r2SCAN+rVV10 predicts that the 7-cation-layer free-standing (0001) slab of hexagonal wurtzite AlN (P63mc) (without adsorbed species) (remark: not checked against measurements; it may have no barrier to the lower form; only metastable) has an average bond length d<sub>avg</sub> of N coordinated to 3 metal atoms at the surface with negative polarization charge of 1.82 angstrom and an average Bader charge of N bonded to 3 cations at the negative polar face of -2.05 e.